crystal; space group; functional; computed minimum direct band gap [eV]
WAg2S4; I-42m, No. 121; rVV10; 1.651